{"compound": "Cu2 O4 W1", "space_group": "P-1, No. 2", "method": "r2SCAN meta-GGA", "electronic permittivity": 6.47, "ionic permittivity": 5.21, "refractive index": 2.54, "birefringence": 0.205, "reflectance below the gap": 0.190, "electronic polarisability [Å³ per formula unit]": 13.5}
{"compound": "Cu2 Mg1 O4", "space_group": "I4₁/amd, No. 141", "method": "r2SCAN meta-GGA", "electronic permittivity": 5.73, "ionic permittivity": 3.44, "refractive index": 2.39, "birefringence": 0.748, "reflectance below the gap": 0.169, "electronic polarisability [Å³ per formula unit]": 11.5}